Calculated properties

SiO2 on 4H-SiC(11-20), added Si atom (bonded to 2 O at 1.60 to 1.77 Å and 2 C at 1.71 to 1.89 Å; 0.3 Å into the 4H-SiC from the interface) at Si on C's site (charge +2; 0.3 Å into the 4H-SiC from the interface) in a stack
functional: PBEsol ΔSCF on HSE06 geometries
remark: atoms' shifts narrowly missed their lab check; one small model of the interface; includes a wider rearrangement of the stack; atoms move off their sites; the frozen core made Si's shifts 12% too large in test molecules
Si 2p XPS chemical shift from the mean binding energy in the defect-free 4H-SiC interior: 1.45 eV
ΔE_init(Si 2p) relative to the mean binding energy inside defect-free 4H-SiC: 1.10 eV
final-state shift ΔE_final(Si 2p) vs. the mean line inside defect-free 4H-SiC: 0.35 eV

amorphous SiO2 on monolayer MoS2, Si atom (bonded to 4 O at 1.57 to 1.77 Å; 3.4 Å from the defect's centre; 4.5 Å into the amorphous SiO2 from the interface) at an O vacancy (charge +2; 2.7 Å into the amorphous SiO2 from the interface) in a stack
functional: r2SCAN ΔSCF on HSE06+D3(BJ) geometries
remark: atoms' shifts narrowly missed their lab check; one small model of the interface; atoms move off their sites; not converged with the cell's size; the frozen core made Si's shifts 12% too large in test molecules
Si 2p CLS vs. mean BE inside defect-free a-SiO2: 1.63 eV

4H-silicon carbide [P6_3mc, No. 186], Be_{Si}–P_{C} pair, 4H polytype, charge -1, on the Si site with 4 C at 1.89 to 1.90 Å and the C site with 4 Si at 1.89 Å, atom: Si with 3 C at 1.86 to 1.87 Å and 1 P at 2.14 Å, 2.1 Å from the defect
functional: PBEsol ΔSCF on r2SCAN geometries
remark: such values missed their lab check; the frozen core may make Si's shifts 10 to 20% too large
Si 2p BE shift referenced to the same crystallographic site in the pristine host: -0.52 eV
Si 2p BE shift referenced to the mean over Si sites in the pristine host: -0.50 eV

Si4O5N2 on Si(001), Si atom (bonded to 2 O at 1.60 to 1.75 Å and 2 N at 1.67 Å; 1.6 Å from the defect's centre; 1.0 Å into the amorphous Si4O5N2 from the interface) at an N vacancy (charge +1; 0.4 Å into the amorphous Si4O5N2 from the interface) in a stack
functional: r2SCAN ΔSCF on HSE06 geometries
remark: atoms' shifts narrowly missed their lab check; one small model of the interface; atoms move off their sites; the frozen core made Si's shifts 12% too large in test molecules
change in the same atom's Si 2p binding energy on introducing the defect: 1.42 eV

SiO2 on Si(110), Si atom (bonded to 3 O at 1.61 to 1.63 Å and 1 Si at 2.32 Å; bonded to the added O; 1.3 Å into the amorphous SiO2 from the interface) at a Si dangling bond (backed by two O and one Si) with added OH (charge 0; 1.6 Å into the amorphous SiO2 from the interface) in a stack
functional: PBEsol ΔSCF on HSE06 geometries
remark: atoms' shifts narrowly missed their lab check; one small model of the interface; the frozen core made Si's shifts 12% too large in test molecules
change in the same atom's Si 2p binding energy on introducing the defect: 0.37 eV
Si 2p initial-state shift referenced to the same atom without the defect: 0.23 eV
final-state (screening) contribution to the Si 2p binding energy shift relative to the same atom in the defect-free structure: 0.14 eV

HfO2/Si(001) interface, Si atom (bonded to 4 Si at 2.34 to 2.62 Å; 0.6 Å from the defect's centre; 4.2 Å into the Si from the interface) at a Si vacancy (charge 0; 4.6 Å into the Si from the interface) in a stack
functional: PBEsol ΔSCF on HSE06 geometries
remark: atoms' shifts narrowly missed their lab check; one small model of the interface; atoms move off their sites; the defect has rebonded away from its first site; the frozen core made Si's shifts 12% too large in test molecules
Si 2p CLS vs. the average BE inside defect-free Si: 0.34 eV
initial-state contribution to the Si 2p core-level shift relative to the mean line position inside the defect-free Si: 0.53 eV
final-state component of the Si 2p CLS (vs. defect-free Si interior average): -0.19 eV